DFT results

Formula; Space group; Theory; Remark; E_f [eV per atom]
SnCuO2; Cm; rev-vdW-DF2; -; -0.93
PtPbCSn; P3m1; rev-vdW-DF2; -; 0.61
rhombohedral VSn3S8; R-3m; PET-OMat-S (machine-learned potential); -; -0.45
In2Ga5As7; R3m; PET-OMAD-S (machine-learned potential); -; -0.26
Pd2CuSn; P-6m2; rSCAN; doubtful: it includes the strain energy of another functional's geometry; -0.14
monoclinic Ru2PtPdSi4; Pm; MACE-MPA-0 (machine-learned potential); -; -0.65
trigonal InGaSb2; P3m1; PW91; -; -0.13
trigonal Sn2Pb4C3Ge3; P3m1; PET-MAD-S 1.6 (machine-learned potential); doubtful: it relaxed to a cell whose proportions differ from the given one's by over 8%; 0.85
tetragonal CuMnSb; I-4m2; WC; doubtful: it includes the strain energy of another functional's geometry; 0.20
cubic Ta4Co7Ge6; Im-3m; r²SCAN; doubtful; -0.23
SnSiO4; F-43m; GGA-PBE; -; -1.94
cubic Cr2CoTl; Fm-3m; SevenNet-l3i5 (machine-learned potential); -; 0.57
hexagonal BaNi2In9; P6/mmm; GGA-PBE; -; -0.20
trigonal Ti2NbCN2; P3m1; PET-OMAD-S (machine-learned potential); -; -1.47
trigonal B2NP; P3m1; r²SCAN+D3(BJ); -; -0.02
hexagonal NbSiC2; P63mc; PET-OMat-S (machine-learned potential); -; 0.14
cubic NaBaZrTaO6; F-43m; LDA; -; -3.33
orthorhombic Ni3Ag2CuSn2; Pmm2; r²SCAN; -; 0.03
monoclinic ScAl3B2N6; Cm; GGA-PBEsol; -; -0.99
orthorhombic Fe3Co2; Fmmm; GGA-PBEsol; -; 0.04
monoclinic V3Mn3Si2; Pm; GGA-PBEsol; -; -0.48
AlB3P4; Amm2; LDA; doubtful: it includes the strain energy of another functional's geometry; 0.23
hexagonal Mo3ZrS8; P-6m2; r²SCAN+rVV10; doubtful: it includes the strain energy of another functional's geometry; -1.13
triclinic SrNi3V4O12; P-1; PBE+U; -; -2.16
tetragonal CuInO2; P4mm; rSCAN; doubtful: it includes the strain energy of another functional's geometry; -0.88
orthorhombic Ta3WSi8; Immm; r²SCAN; doubtful: it includes the strain energy of another functional's geometry; -0.35
orthorhombic RuNiSi2; Pmc21; GGA-PBEsol; -; -0.64
tetragonal SrCaVO4; I4mm; GGA-PBE; doubtful: it includes the strain energy of another functional's geometry; -2.89
orthorhombic TiGeO4; Pnc2; vdW-DF-cx; doubtful: it includes the strain energy of another functional's geometry; -2.51
rhombohedral Ba2EuGd4O9; R3; PBE+U; -; -3.50
trigonal NbMoSe2Te2; P3m1; PBE+D3(BJ); -; -0.54
NbMoAl6; P-6m2; LDA; -; -0.19